DFT results

Task: estimate the r²SCAN result for Np2N2Se (P-3m1, no. 164).
Answer: energy above hull 0.0 meV/atom, cohesive energy 5.95 eV/atom, density 10.83 g/cm³ and formation energy with spin-orbit coupling -1.804 eV/atom

Task: estimate the r²SCAN result for ordered Hf0.25Ti0.75Zn (P4/mmm, no. 123).
Answer: nearest neighbours (Ti–Zn) 2.70 Å and nearest neighbours (Hf–Zn) 2.84 Å